The initial uptake of SiCl4 with no inhibitor on bare Si0.5Ge0.5(100), with buckled dimers (p(2×2)) versus amorphous SiO2 with 4.1 OH per nm² (precursor at 10 Pa) was studied in transition-state theory on optB88-vdW//r2SCAN+rVV10 (no better than guessing on published processes) (remark: r2SCAN+rVV10 missed its lab check on sticking probabilities; first steps on ideal surfaces, not a film's selectivity; one patch of a glass that a learned potential made; the reference surface relaxed to a lower form; the slab has a lower form; this approach missed its lab check on selectivity; uptake on bare SiGe is rough), where its log10 of the uptake rate on bare SiGe over that on SiO2 (400 °C) equals 5.4.